Computed values

Fe_Co× in B2 CoFe (space group Pm-3m, cubic) (32-atom cell) was studied in GGA-PBEsol, where its density of states within about 0.4 eV of the Fermi level equals 0.843 states/eV per atom, its spin polarisation near the Fermi level equals -62.07 %, its net spin moment of the cell equals 71.59 μB and its largest spin moment on one atom equals 2.701 μB.
Within HSE, Si_As (site 1 of 2) in ordered Ca4As2.5P0.5 (space group I-4, tetragonal) (1 in 10) is found to have a density of states within about 0.4 eV of the Fermi level of 0.317 states/eV per atom.
Within GGA-PBEsol, Co_Ni (site 3 of 3) in Pt4PdNi3Ge8 (space group Cm, monoclinic) (1 in 6) is found to have a density of states within about 0.4 eV of the Fermi level of 0.292 states/eV per atom.
A neutral Se vacancy in NiSe (space group P-3m1) (36-atom cell) was studied in rVV10, where its density of states within about 0.4 eV of the Fermi level equals 0.927 states/eV per atom.
Within AM05, Ta4W3 (space group R-3m) is found to have a density of states within about 0.4 eV of the Fermi level of 0.818 states/eV per atom.
Within HSE03, V_Sn× (next to 1 As and 5 Sb) in Sn3Sb2As (space group I4/mmm, tetragonal) (30-atom cell) is found to have a density of states within about 0.4 eV of the Fermi level of 0.428 states/eV per atom.
V_Ni× in Mg2NiAl3 (space group P6_3/mmc, hexagonal) (36-atom cell) was studied in HSE, where its density of states within about 0.4 eV of the Fermi level equals 0.275 states/eV per atom.
BaRh2Zn2 (space group I4/mmm, tetragonal) was studied in HSE03, where its density of states within about 0.4 eV of the Fermi level equals 0.278 states/eV per atom.